{"compound": "gaseous MoCl(OMe)", "system": "name: chloro(methoxo)molybdenum", "method": "binary-encounter-Bethe (BEB) theory on Hartree-Fock orbitals with an ωB97M-V threshold", "remark": "not checked against measurements; Hartree-Fock's electronic state may differ from DFT's", "total ionisation cross section σ_ion for 8 eV electrons [Å²]": 0.00905, "total ionisation cross section σ_ion for 10 eV electrons [Å²]": 0.222, "total ionisation cross section σ_ion for 12 eV electrons [Å²]": 0.593, "total ionisation cross section σ_ion for 15 eV electrons [Å²]": 2.08, "total ionisation cross section σ_ion for 20 eV electrons [Å²]": 4.77, "total ionisation cross section σ_ion for 30 eV electrons [Å²]": 8.50}
{"compound": "gaseous Sn(tBu)(NMe2)", "system": "name: (tert-butyl)(dimethylamido)tin", "method": "binary-encounter-Bethe (BEB) theory on Hartree-Fock orbitals with an ωB97M-V threshold", "remark": "not checked against measurements", "total ionisation cross section σ_ion for 8 eV electrons [Å²]": 0.197, "total ionisation cross section σ_ion for 10 eV electrons [Å²]": 1.04, "total ionisation cross section σ_ion for 12 eV electrons [Å²]": 2.11, "total ionisation cross section σ_ion for 15 eV electrons [Å²]": 4.20, "total ionisation cross section σ_ion for 20 eV electrons [Å²]": 9.14, "total ionisation cross section σ_ion for 30 eV electrons [Å²]": 16.3}
{"compound": "gaseous Mo(C2H4)(CO)", "system": "name: carbonyl(ethylene)molybdenum", "method": "binary-encounter-Bethe (BEB) theory on Hartree-Fock orbitals with an ωB97M-V threshold", "remark": "not checked against measurements; Hartree-Fock's electronic state may differ from DFT's; a ground state's spin is unsure", "total ionisation cross section σ_ion for 8 eV electrons [Å²]": 0.205, "total ionisation cross section σ_ion for 10 eV electrons [Å²]": 0.886, "total ionisation cross section σ_ion for 12 eV electrons [Å²]": 1.99, "total ionisation cross section σ_ion for 15 eV electrons [Å²]": 3.65, "total ionisation cross section σ_ion for 20 eV electrons [Å²]": 6.35, "total ionisation cross section σ_ion for 30 eV electrons [Å²]": 10.3}
{"compound": "gaseous Rh(OMe)", "system": "name: methoxorhodium", "method": "binary-encounter-Bethe (BEB) theory on Hartree-Fock orbitals with an ωB97M-V threshold", "remark": "not checked against measurements; Hartree-Fock's electronic state may differ from DFT's", "total ionisation cross section σ_ion for 8 eV electrons [Å²]": 0.00213, "total ionisation cross section σ_ion for 10 eV electrons [Å²]": 0.205, "total ionisation cross section σ_ion for 12 eV electrons [Å²]": 0.813, "total ionisation cross section σ_ion for 15 eV electrons [Å²]": 2.05, "total ionisation cross section σ_ion for 20 eV electrons [Å²]": 4.32, "total ionisation cross section σ_ion for 30 eV electrons [Å²]": 7.41}
{"compound": "gaseous Ru(C2H4)(CO)", "system": "name: carbonyl(ethylene)ruthenium", "method": "binary-encounter-Bethe (BEB) theory on Hartree-Fock orbitals with an ωB97M-V threshold", "remark": "not checked against measurements; Hartree-Fock's electronic state may differ from DFT's; a ground state's spin is unsure", "total ionisation cross section σ_ion for 8 eV electrons [Å²]": 0.199, "total ionisation cross section σ_ion for 10 eV electrons [Å²]": 0.764, "total ionisation cross section σ_ion for 12 eV electrons [Å²]": 1.86, "total ionisation cross section σ_ion for 15 eV electrons [Å²]": 3.55, "total ionisation cross section σ_ion for 20 eV electrons [Å²]": 6.44, "total ionisation cross section σ_ion for 30 eV electrons [Å²]": 10.7}
{"compound": "gaseous Mo(NtBu)F", "system": "name: (tert-butylimido)fluoromolybdenum", "method": "binary-encounter-Bethe (BEB) theory on Hartree-Fock orbitals with an ωB97M-V threshold", "remark": "not checked against measurements; Hartree-Fock's electronic state may differ from DFT's", "total ionisation cross section σ_ion for 8 eV electrons [Å²]": 0.0317, "total ionisation cross section σ_ion for 10 eV electrons [Å²]": 0.302, "total ionisation cross section σ_ion for 12 eV electrons [Å²]": 0.750, "total ionisation cross section σ_ion for 15 eV electrons [Å²]": 2.01, "total ionisation cross section σ_ion for 20 eV electrons [Å²]": 5.52, "total ionisation cross section σ_ion for 30 eV electrons [Å²]": 11.0}
{"compound": "gaseous RhCp(N2)", "system": "name: (cyclopentadienyl)(dinitrogen)rhodium", "method": "binary-encounter-Bethe (BEB) theory on Hartree-Fock orbitals with an ωB97M-V threshold", "remark": "not checked against measurements; Hartree-Fock's electronic state may differ from DFT's; a ground state's spin is unsure", "total ionisation cross section σ_ion for 8 eV electrons [Å²]": 0.290, "total ionisation cross section σ_ion for 10 eV electrons [Å²]": 1.07, "total ionisation cross section σ_ion for 12 eV electrons [Å²]": 2.13, "total ionisation cross section σ_ion for 15 eV electrons [Å²]": 4.00, "total ionisation cross section σ_ion for 20 eV electrons [Å²]": 7.61, "total ionisation cross section σ_ion for 30 eV electrons [Å²]": 13.3}
{"compound": "gaseous Sc(MeCp)2", "system": "name: bis(methylcyclopentadienyl)scandium", "method": "binary-encounter-Bethe (BEB) theory on Hartree-Fock orbitals with an ωB97M-V threshold", "remark": "not checked against measurements; Hartree-Fock's electronic state may differ from DFT's", "total ionisation cross section σ_ion for 8 eV electrons [Å²]": 0.550, "total ionisation cross section σ_ion for 10 eV electrons [Å²]": 2.07, "total ionisation cross section σ_ion for 12 eV electrons [Å²]": 3.90, "total ionisation cross section σ_ion for 15 eV electrons [Å²]": 6.74, "total ionisation cross section σ_ion for 20 eV electrons [Å²]": 13.0, "total ionisation cross section σ_ion for 30 eV electrons [Å²]": 22.3}
{"compound": "gaseous ZrCl2(OH)", "system": "name: dichloro(hydroxo)zirconium", "method": "binary-encounter-Bethe (BEB) theory on Hartree-Fock orbitals with an ωB97M-V threshold", "remark": "not checked against measurements; Hartree-Fock's electronic state may differ from DFT's", "total ionisation cross section σ_ion for 8 eV electrons [Å²]": 0.0498, "total ionisation cross section σ_ion for 10 eV electrons [Å²]": 0.314, "total ionisation cross section σ_ion for 12 eV electrons [Å²]": 0.549, "total ionisation cross section σ_ion for 15 eV electrons [Å²]": 1.88, "total ionisation cross section σ_ion for 20 eV electrons [Å²]": 4.82, "total ionisation cross section σ_ion for 30 eV electrons [Å²]": 8.52}
{"compound": "gaseous AuMe2(PMe3)", "system": "name: dimethyl(trimethylphosphine)gold", "method": "binary-encounter-Bethe (BEB) theory on Hartree-Fock orbitals with an ωB97M-V threshold", "remark": "not checked against measurements; Hartree-Fock's electronic state may differ from DFT's", "total ionisation cross section σ_ion for 8 eV electrons [Å²]": 0.314, "total ionisation cross section σ_ion for 10 eV electrons [Å²]": 0.872, "total ionisation cross section σ_ion for 12 eV electrons [Å²]": 1.70, "total ionisation cross section σ_ion for 15 eV electrons [Å²]": 3.83, "total ionisation cross section σ_ion for 20 eV electrons [Å²]": 9.12, "total ionisation cross section σ_ion for 30 eV electrons [Å²]": 16.8}
{"compound": "gaseous VMe", "system": "name: methylvanadium", "method": "binary-encounter-Bethe (BEB) theory on Hartree-Fock orbitals with an ωB97M-V threshold", "remark": "not checked against measurements; Hartree-Fock's electronic state may differ from DFT's", "total ionisation cross section σ_ion for 8 eV electrons [Å²]": 0.342, "total ionisation cross section σ_ion for 10 eV electrons [Å²]": 0.883, "total ionisation cross section σ_ion for 12 eV electrons [Å²]": 1.56, "total ionisation cross section σ_ion for 15 eV electrons [Å²]": 2.66, "total ionisation cross section σ_ion for 20 eV electrons [Å²]": 4.36, "total ionisation cross section σ_ion for 30 eV electrons [Å²]": 6.28}
{"compound": "gaseous InCl(NMe2)2", "system": "name: chlorobis(dimethylamido)indium", "method": "binary-encounter-Bethe (BEB) theory on Hartree-Fock orbitals with an ωB97M-V threshold", "remark": "not checked against measurements", "total ionisation cross section σ_ion for 8 eV electrons [Å²]": 0.00294, "total ionisation cross section σ_ion for 10 eV electrons [Å²]": 0.414, "total ionisation cross section σ_ion for 12 eV electrons [Å²]": 1.05, "total ionisation cross section σ_ion for 15 eV electrons [Å²]": 3.05, "total ionisation cross section σ_ion for 20 eV electrons [Å²]": 7.66, "total ionisation cross section σ_ion for 30 eV electrons [Å²]": 14.5}
{"compound": "gaseous FeCp(CO)2", "system": "name: dicarbonyl(cyclopentadienyl)iron", "method": "binary-encounter-Bethe (BEB) theory on Hartree-Fock orbitals with an ωB97M-V threshold", "remark": "not checked against measurements; Hartree-Fock's electronic state may differ from DFT's", "total ionisation cross section σ_ion for 8 eV electrons [Å²]": 0.0576, "total ionisation cross section σ_ion for 10 eV electrons [Å²]": 0.377, "total ionisation cross section σ_ion for 12 eV electrons [Å²]": 1.08, "total ionisation cross section σ_ion for 15 eV electrons [Å²]": 2.13, "total ionisation cross section σ_ion for 20 eV electrons [Å²]": 4.98, "total ionisation cross section σ_ion for 30 eV electrons [Å²]": 10.4}
{"compound": "gaseous Fe(dmbd)(CO)2", "system": "name: dicarbonyl(2,3-dimethylbutadiene)iron", "method": "binary-encounter-Bethe (BEB) theory on Hartree-Fock orbitals with an ωB97M-V threshold", "remark": "not checked against measurements; Hartree-Fock's electronic state may differ from DFT's; a ground state's spin is unsure", "total ionisation cross section σ_ion for 8 eV electrons [Å²]": 0.106, "total ionisation cross section σ_ion for 10 eV electrons [Å²]": 0.715, "total ionisation cross section σ_ion for 12 eV electrons [Å²]": 1.39, "total ionisation cross section σ_ion for 15 eV electrons [Å²]": 2.65, "total ionisation cross section σ_ion for 20 eV electrons [Å²]": 6.31, "total ionisation cross section σ_ion for 30 eV electrons [Å²]": 13.0}
{"compound": "gaseous RuMe2", "system": "name: dimethylruthenium", "method": "binary-encounter-Bethe (BEB) theory on Hartree-Fock orbitals with an ωB97M-V threshold", "remark": "not checked against measurements; Hartree-Fock's electronic state may differ from DFT's", "total ionisation cross section σ_ion for 8 eV electrons [Å²]": 0.0707, "total ionisation cross section σ_ion for 10 eV electrons [Å²]": 0.407, "total ionisation cross section σ_ion for 12 eV electrons [Å²]": 1.10, "total ionisation cross section σ_ion for 15 eV electrons [Å²]": 2.58, "total ionisation cross section σ_ion for 20 eV electrons [Å²]": 5.48, "total ionisation cross section σ_ion for 30 eV electrons [Å²]": 9.14}
{"compound": "gaseous LaMe", "system": "name: methyllanthanum", "method": "binary-encounter-Bethe (BEB) theory on Hartree-Fock orbitals with an ωB97M-V threshold", "remark": "not checked against measurements; its ionization threshold is unsure; Hartree-Fock's electronic state may differ from DFT's", "total ionisation cross section σ_ion for 8 eV electrons [Å²]": 2.86, "total ionisation cross section σ_ion for 10 eV electrons [Å²]": 4.58, "total ionisation cross section σ_ion for 12 eV electrons [Å²]": 6.01, "total ionisation cross section σ_ion for 15 eV electrons [Å²]": 7.59, "total ionisation cross section σ_ion for 20 eV electrons [Å²]": 9.51, "total ionisation cross section σ_ion for 30 eV electrons [Å²]": 11.2}
{"compound": "gaseous MoCpMe(CO)", "system": "name: carbonyl(cyclopentadienyl)(methyl)molybdenum", "method": "binary-encounter-Bethe (BEB) theory on Hartree-Fock orbitals with an ωB97M-V threshold", "remark": "not checked against measurements; Hartree-Fock's electronic state may differ from DFT's; a ground state's spin is unsure", "total ionisation cross section σ_ion for 8 eV electrons [Å²]": 0.131, "total ionisation cross section σ_ion for 10 eV electrons [Å²]": 0.634, "total ionisation cross section σ_ion for 12 eV electrons [Å²]": 1.79, "total ionisation cross section σ_ion for 15 eV electrons [Å²]": 3.75, "total ionisation cross section σ_ion for 20 eV electrons [Å²]": 7.97, "total ionisation cross section σ_ion for 30 eV electrons [Å²]": 14.4}
{"compound": "gaseous SnMe(SiH3)", "system": "name: methyl(silyl)tin", "method": "binary-encounter-Bethe (BEB) theory on Hartree-Fock orbitals with an ωB97M-V threshold", "remark": "not checked against measurements", "total ionisation cross section σ_ion for 8 eV electrons [Å²]": 0.00755, "total ionisation cross section σ_ion for 10 eV electrons [Å²]": 0.808, "total ionisation cross section σ_ion for 12 eV electrons [Å²]": 1.86, "total ionisation cross section σ_ion for 15 eV electrons [Å²]": 3.57, "total ionisation cross section σ_ion for 20 eV electrons [Å²]": 6.67, "total ionisation cross section σ_ion for 30 eV electrons [Å²]": 10.4}
{"compound": "gaseous AlHEt", "system": "name: ethylhydridoaluminium", "method": "binary-encounter-Bethe (BEB) theory on Hartree-Fock orbitals with an ωB97M-V threshold", "remark": "not checked against measurements", "total ionisation cross section σ_ion for 8 eV electrons [Å²]": 0.214, "total ionisation cross section σ_ion for 10 eV electrons [Å²]": 0.703, "total ionisation cross section σ_ion for 12 eV electrons [Å²]": 1.30, "total ionisation cross section σ_ion for 15 eV electrons [Å²]": 2.44, "total ionisation cross section σ_ion for 20 eV electrons [Å²]": 4.77, "total ionisation cross section σ_ion for 30 eV electrons [Å²]": 7.69}
{"compound": "gaseous GeH2(PMe3)", "system": "name: dihydrido(trimethylphosphine)germanium", "method": "binary-encounter-Bethe (BEB) theory on Hartree-Fock orbitals with an ωB97M-V threshold", "remark": "not checked against measurements", "total ionisation cross section σ_ion for 8 eV electrons [Å²]": 0.193, "total ionisation cross section σ_ion for 10 eV electrons [Å²]": 1.08, "total ionisation cross section σ_ion for 12 eV electrons [Å²]": 2.29, "total ionisation cross section σ_ion for 15 eV electrons [Å²]": 4.22, "total ionisation cross section σ_ion for 20 eV electrons [Å²]": 7.92, "total ionisation cross section σ_ion for 30 eV electrons [Å²]": 13.1}
{"compound": "gaseous Rh(C5Me5)", "system": "name: (pentamethylcyclopentadienyl)rhodium", "method": "binary-encounter-Bethe (BEB) theory on Hartree-Fock orbitals with an ωB97M-V threshold", "remark": "not checked against measurements; Hartree-Fock's electronic state may differ from DFT's", "total ionisation cross section σ_ion for 8 eV electrons [Å²]": 0.959, "total ionisation cross section σ_ion for 10 eV electrons [Å²]": 2.17, "total ionisation cross section σ_ion for 12 eV electrons [Å²]": 3.56, "total ionisation cross section σ_ion for 15 eV electrons [Å²]": 6.39, "total ionisation cross section σ_ion for 20 eV electrons [Å²]": 13.0, "total ionisation cross section σ_ion for 30 eV electrons [Å²]": 22.2}
{"compound": "gaseous AlMe(OiPr)", "system": "name: isopropoxo(methyl)aluminium", "method": "binary-encounter-Bethe (BEB) theory on Hartree-Fock orbitals with an ωB97M-V threshold", "remark": "not checked against measurements", "total ionisation cross section σ_ion for 8 eV electrons [Å²]": 0.203, "total ionisation cross section σ_ion for 10 eV electrons [Å²]": 0.636, "total ionisation cross section σ_ion for 12 eV electrons [Å²]": 1.05, "total ionisation cross section σ_ion for 15 eV electrons [Å²]": 2.37, "total ionisation cross section σ_ion for 20 eV electrons [Å²]": 5.80, "total ionisation cross section σ_ion for 30 eV electrons [Å²]": 10.7}
{"compound": "gaseous Ru(CO)2(N2)", "system": "name: dicarbonyl(dinitrogen)ruthenium", "method": "binary-encounter-Bethe (BEB) theory on Hartree-Fock orbitals with an ωB97M-V threshold", "remark": "not checked against measurements; Hartree-Fock's electronic state may differ from DFT's", "total ionisation cross section σ_ion for 8 eV electrons [Å²]": 0.150, "total ionisation cross section σ_ion for 10 eV electrons [Å²]": 0.662, "total ionisation cross section σ_ion for 12 eV electrons [Å²]": 1.53, "total ionisation cross section σ_ion for 15 eV electrons [Å²]": 2.74, "total ionisation cross section σ_ion for 20 eV electrons [Å²]": 4.87, "total ionisation cross section σ_ion for 30 eV electrons [Å²]": 8.92}
{"compound": "gaseous BHMe", "system": "name: hydrido(methyl)boron", "method": "binary-encounter-Bethe (BEB) theory on Hartree-Fock orbitals with an ωB97M-V threshold", "remark": "not checked against measurements", "total ionisation cross section σ_ion for 8 eV electrons [Å²]": 0.0171, "total ionisation cross section σ_ion for 10 eV electrons [Å²]": 0.310, "total ionisation cross section σ_ion for 12 eV electrons [Å²]": 0.575, "total ionisation cross section σ_ion for 15 eV electrons [Å²]": 0.997, "total ionisation cross section σ_ion for 20 eV electrons [Å²]": 2.27, "total ionisation cross section σ_ion for 30 eV electrons [Å²]": 4.07}